Simulation summary

crystal & space group & theory & result \\
\hline
Ca$_2$Zr$_3$O$_8$ & C2/m & r2SCAN & depth of the in-gap state of the self-trapped hole 2.16 eV; STH binding energy 0.78 eV; O-centered hole polaron level depth 2.16 eV \\
Ba2Y2O5 & C2/m & r2SCAN & depth of the in-gap state of the self-trapped hole 1.47 eV; STH binding energy 0.54 eV \\
CuTaO$_3$ & C2/m & r2SCAN & depth of the in-gap state of the self-trapped hole 0.70 eV; STH binding energy 0.33 eV \\
NaAsS$_2$ & P2$_1$/c & r2SCAN & depth of the in-gap state of the self-trapped hole 0.61 eV; STH binding energy 0.12 eV \\
Y$_2$Ti$_3$O$_9$ & Pnma & r2SCAN & depth of the in-gap state of the self-trapped hole 1.63 eV; STH binding energy 0.67 eV; O-centered hole polaron level depth 1.63 eV \\
La$_3$SnO$_6$ & R$\bar{3}$ & r2SCAN & depth of the in-gap state of the self-trapped hole 2.50 eV; STH binding energy 1.431 eV \\
Y3AlO6 & Cmc21 & r2SCAN & depth of the in-gap state of the self-trapped hole 1.96 eV; STH binding energy 0.62 eV \\
Be$_2$AlO$_2$N & Cmc2$_1$ & r2SCAN & depth of the in-gap state of the self-trapped hole 1.94 eV; STH binding energy 0.738 eV \\